Calculated properties

crystal & symmetry & system & method & remark & result \\
\hline
SrTcO3 & Imma & neutral O vacancy (4-fold site), 30-atom cell, from the pure elements & OFR2 & doubtful: it includes the strain energy of another functional's geometry & formation energy 4.33 eV \\
RbKC2 & Pnma & (010) surface, 8.6 Å film & r2SCAN & - & ionization potential 3.69 eV \\
ZrTiAg & P4/nmm, #129 & - & r2SCAN & - & density of states within about 0.4 eV of the Fermi level 0.837 states/eV per atom; shear modulus (Hill average) 42.65 GPa; Young's modulus (Hill average) 113.7 GPa; elastic constant C11 142.8 GPa; elastic constant C12 107.5 GPa; elastic constant C13 84.73 GPa \\
K₂H₂VOF₅ & C2/c, #15 & lead replacing vanadium, 1 in 4 & WC & - & net spin moment of the cell 5 μB; largest spin moment on one atom 1.533 μB \\
LaRhPdIn₂ & P4/nmm, #129 & (100) surface plane, 6.8 Å film & HSE06 & doubtful: it includes the strain energy of another functional's geometry & surface energy 1.04 J/m² \\
Na2ZrTeO6 & R-3 & - & PBEsol & - & formation energy -2.14 eV per atom \\
PbCdSn₂Se₃S & Cm, #8 & - & PBEsol & - & elastic Debye temperature 212.4 K \\
Hf₂ZrFe & Cmc2₁, #36 & - & r2SCAN & doubtful & volume 19.3 Å³ per atom \\
Ca₂LaCu₄Ga₂ & C2/m, #12 & neutral copper vacancy (10-fold site), 27-atom cell & r2SCAN & - & mean outward shift of the defect site's first shell of neighbours -0.029 Å; largest shift of a host atom 0.289 Å \\
MgAuF₅ & P-1, #2 & indium replacing magnesium, 1 in 4 & r2SCAN & - & net spin moment of the cell 1 μB; largest spin moment on one atom 0.588 μB \\
Rb₂NbO₃F & - & (100) film, about 10 Å thick, with K for the outermost Rb & HSEsol & - & ionization potential 5.08 eV \\
rhombohedral BaBiO₃ & - & hafnium replacing barium, 1 in 8 & GAM & doubtful: it includes the strain energy of another functional's geometry & substitution energy -1.71 eV \\
Rb₂Ag₂ZrSe₂Te₂ & C2, #5 & neutral selenium self-interstitial, 36-atom cell, from the pure elements & LDA & doubtful: it includes the strain energy of another functional's geometry & formation energy 0.10 eV \\
Ba4TeI4 & C2/m & (010) surface, 4.9 Å film & BEEF-vdW & - & density of states within about 0.2 eV of the Fermi level 0.665 states/eV per atom \\
Ba3ZnNi2O6 & C2 & - & r2SCAN & - & volume 16.6 Å³ per atom \\
InTaO4 & Cmmm & (100) surface, 13.5 Å film & PBEsol & - & ionization potential 7.05 eV \\